Computed values

Calculations on tetragonal KAlPo2 (I4/mcm) with r2SCAN + SOC yield a valence-band spin splitting Δ_v of 0.00 meV, a valence-band linear Rashba/Dresselhaus spin-splitting coefficient of 0.00 eV Å, a spin splitting Δ_CB of 0.00 meV and a k-linear conduction-band spin-splitting coefficient of 0.00 eV Å.

With r2SCAN + SOC, we obtain for LiBeF3 (C2/c) a valence-band spin splitting Δ_v of 0.00 meV, a valence-band linear Rashba/Dresselhaus spin-splitting coefficient of 0.00 eV Å, a spin splitting Δ_CB of 0.00 meV and a k-linear conduction-band spin-splitting coefficient of 0.00 eV Å.

Calculations on Li4Mo5O17 (P-1) with r2SCAN + SOC yield a valence-band spin splitting Δ_v of 0.00 meV, a valence-band linear Rashba/Dresselhaus spin-splitting coefficient of 0.00 eV Å, a spin splitting Δ_CB of 0.00 meV and a k-linear conduction-band spin-splitting coefficient of 0.00 eV Å.

Calculations on triclinic C14H14N4O4 (P-1) with r2SCAN + SOC yield a valence-band spin splitting Δ_v of 0.00 meV, a valence-band linear Rashba/Dresselhaus spin-splitting coefficient of 0.00 eV Å, a spin splitting Δ_CB of 0.00 meV and a k-linear conduction-band spin-splitting coefficient of 0.00 eV Å.

Calculations on triclinic KSbH2Br8 (P-1) with r2SCAN + SOC yield a valence-band spin splitting Δ_v of 0.00 meV, a valence-band linear Rashba/Dresselhaus spin-splitting coefficient of 0.00 eV Å, a spin splitting Δ_CB of 0.00 meV and a k-linear conduction-band spin-splitting coefficient of 0.00 eV Å.

Calculations on trigonal RbBaYCl6 (P-31c) with r2SCAN + SOC yield a valence-band spin splitting Δ_v of 0.00 meV, a valence-band linear Rashba/Dresselhaus spin-splitting coefficient of 0.00 eV Å, a spin splitting Δ_CB of 0.00 meV and a k-linear conduction-band spin-splitting coefficient of 0.00 eV Å.

Calculations on tetragonal CaLaH5 (I41md) with r2SCAN + SOC yield a valence-band spin splitting Δ_v of 0.00 meV and a spin splitting Δ_CB of 0.00 meV.

Calculations on tetragonal RbScSe4 (P4/nbm) with r2SCAN + SOC yield a valence-band spin splitting Δ_v of 0.00 meV, a valence-band linear Rashba/Dresselhaus spin-splitting coefficient of 0.00 eV Å, a spin splitting Δ_CB of 0.00 meV and a k-linear conduction-band spin-splitting coefficient of 0.00 eV Å.

With r2SCAN + SOC, we obtain for monoclinic K2Li2ZrO4 (C2/m) a valence-band spin splitting Δ_v of 0.00 meV, a valence-band linear Rashba/Dresselhaus spin-splitting coefficient of 0.00 eV Å, a spin splitting Δ_CB of 0.00 meV and a k-linear conduction-band spin-splitting coefficient of 0.00 eV Å.

With r2SCAN + SOC, we obtain for cubic HgRh2S4 (Fd-3m) a valence-band spin splitting Δ_v of 0.00 meV, a valence-band linear Rashba/Dresselhaus spin-splitting coefficient of 0.00 eV Å, a spin splitting Δ_CB of 0.00 meV and a k-linear conduction-band spin-splitting coefficient of 0.00 eV Å.

Calculations on LiAg2VSe4 (I-42m) with r2SCAN + SOC yield a valence-band spin splitting Δ_v of 35 meV, a valence-band linear Rashba/Dresselhaus spin-splitting coefficient of 0.41 eV Å and a spin splitting Δ_CB of 0.00 meV.

Calculations on triclinic C16H15N3S2 (P-1) with r2SCAN + SOC yield a valence-band spin splitting Δ_v of 0.00 meV, a valence-band linear Rashba/Dresselhaus spin-splitting coefficient of 0.00 eV Å, a spin splitting Δ_CB of 0.00 meV and a k-linear conduction-band spin-splitting coefficient of 0.00 eV Å.

Calculations on monoclinic C10H14 (P21/c) with r2SCAN + SOC yield a valence-band spin splitting Δ_v of 0.00 meV, a valence-band linear Rashba/Dresselhaus spin-splitting coefficient of 0.00 eV Å, a spin splitting Δ_CB of 0.00 meV and a k-linear conduction-band spin-splitting coefficient of 0.00 eV Å.

Calculations on trigonal Ba2CaTe3 (P-3m1) with r2SCAN + SOC yield a valence-band spin splitting Δ_v of 0.00 meV, a valence-band linear Rashba/Dresselhaus spin-splitting coefficient of 0.00 eV Å, a spin splitting Δ_CB of 0.00 meV and a k-linear conduction-band spin-splitting coefficient of 0.00 eV Å.

Calculations on monoclinic C10H16O3 (P21) with r2SCAN + SOC yield a valence-band spin splitting Δ_v of 0.00 meV and a spin splitting Δ_CB of 0.00 meV.

With r2SCAN + SOC, we obtain for Rb2AlBr5 (I4mm) a valence-band spin splitting Δ_v of 6 meV, a valence-band linear Rashba/Dresselhaus spin-splitting coefficient of 0.13 eV Å and a spin splitting Δ_CB of 0.00 meV.

Calculations on orthorhombic K2TlTaO4 (Fmm2) with r2SCAN + SOC yield a valence-band spin splitting Δ_v of 0.00 meV and a spin splitting Δ_CB of 280 meV.

Calculations on K2Pb2TeS2 (C2/m) with r2SCAN + SOC yield a valence-band spin splitting Δ_v of 0.00 meV, a valence-band linear Rashba/Dresselhaus spin-splitting coefficient of 0.00 eV Å, a spin splitting Δ_CB of 0.00 meV and a k-linear conduction-band spin-splitting coefficient of 0.00 eV Å.

Calculations on hanawaltite (Hg7O3Cl2) with r2SCAN + SOC yield a valence-band spin splitting Δ_v of 0.00 meV, a valence-band linear Rashba/Dresselhaus spin-splitting coefficient of 0.00 eV Å, a spin splitting Δ_CB of 0.00 meV and a k-linear conduction-band spin-splitting coefficient of 0.00 eV Å.

Calculations on monoclinic RbBaNbS4 (P21/m) with r2SCAN + SOC yield a valence-band spin splitting Δ_v of 0.00 meV, a valence-band linear Rashba/Dresselhaus spin-splitting coefficient of 0.00 eV Å, a spin splitting Δ_CB of 0.00 meV and a k-linear conduction-band spin-splitting coefficient of 0.00 eV Å.

Calculations on triclinic C28H24N2S2 (P-1) with r2SCAN + SOC yield a valence-band spin splitting Δ_v of 0.00 meV, a valence-band linear Rashba/Dresselhaus spin-splitting coefficient of 0.00 eV Å, a spin splitting Δ_CB of 0.00 meV and a k-linear conduction-band spin-splitting coefficient of 0.00 eV Å.

Calculations on monoclinic C8H18Cu2I2N2 (P21/c) with r2SCAN + SOC yield a valence-band spin splitting Δ_v of 0.00 meV, a valence-band linear Rashba/Dresselhaus spin-splitting coefficient of 0.00 eV Å, a spin splitting Δ_CB of 0.00 meV and a k-linear conduction-band spin-splitting coefficient of 0.00 eV Å.

Calculations on trigonal RaPtTeO6 (P312) with r2SCAN + SOC yield a valence-band spin splitting Δ_v of 200 meV and a spin splitting Δ_CB of 100 meV.

Calculations on monoclinic Ba3Sc2Ge4O14 (C2) with r2SCAN + SOC yield a valence-band spin splitting Δ_v of 2 meV and a spin splitting Δ_CB of 0.00 meV.

Calculations on tetragonal Cs5CuO2Se (P4/mmm) with r2SCAN + SOC yield a valence-band spin splitting Δ_v of 0.00 meV, a valence-band linear Rashba/Dresselhaus spin-splitting coefficient of 0.00 eV Å, a spin splitting Δ_CB of 0.00 meV and a k-linear conduction-band spin-splitting coefficient of 0.00 eV Å.

With r2SCAN + SOC, we obtain for LiSr2B5O10 (P21/m) a valence-band spin splitting Δ_v of 0.00 meV, a valence-band linear Rashba/Dresselhaus spin-splitting coefficient of 0.00 eV Å, a spin splitting Δ_CB of 0.00 meV and a k-linear conduction-band spin-splitting coefficient of 0.00 eV Å.

With r2SCAN + SOC, we obtain for monoclinic KSeBr3 (P21/m) a valence-band spin splitting Δ_v of 0.00 meV, a valence-band linear Rashba/Dresselhaus spin-splitting coefficient of 0.00 eV Å, a spin-orbit split-off energy of the conduction band of 0.10 eV, a spin splitting Δ_CB of 0.00 meV and a k-linear conduction-band spin-splitting coefficient of 0.00 eV Å.

With r2SCAN + SOC, we obtain for orthorhombic MgScGaO4 (Imma) a valence-band spin splitting Δ_v of 0.00 meV, a valence-band linear Rashba/Dresselhaus spin-splitting coefficient of 0.00 eV Å, a spin splitting Δ_CB of 0.00 meV and a k-linear conduction-band spin-splitting coefficient of 0.00 eV Å.

Calculations on rhombohedral LaAcH6 (R-3m) with r2SCAN + SOC yield a valence-band spin splitting Δ_v of 0.00 meV, a valence-band linear Rashba/Dresselhaus spin-splitting coefficient of 0.00 eV Å, a spin splitting Δ_CB of 0.00 meV and a k-linear conduction-band spin-splitting coefficient of 0.00 eV Å.

Calculations on orthorhombic Ca2ThH8 (Immm) with r2SCAN + SOC yield a valence-band spin splitting Δ_v of 0.00 meV, a valence-band linear Rashba/Dresselhaus spin-splitting coefficient of 0.00 eV Å, a spin splitting Δ_CB of 0.00 meV and a k-linear conduction-band spin-splitting coefficient of 0.00 eV Å.

Calculations on orthorhombic KCuHfSeS2 (Cmcm) with r2SCAN + SOC yield a valence-band spin splitting Δ_v of 0.00 meV, a valence-band linear Rashba/Dresselhaus spin-splitting coefficient of 0.00 eV Å, a spin splitting Δ_CB of 0.00 meV and a k-linear conduction-band spin-splitting coefficient of 0.00 eV Å.

Calculations on monoclinic Ca6PN2I3 (C2/m) with r2SCAN + SOC yield a valence-band spin splitting Δ_v of 0.00 meV, a valence-band linear Rashba/Dresselhaus spin-splitting coefficient of 0.00 eV Å, a spin splitting Δ_CB of 0.00 meV and a k-linear conduction-band spin-splitting coefficient of 0.00 eV Å.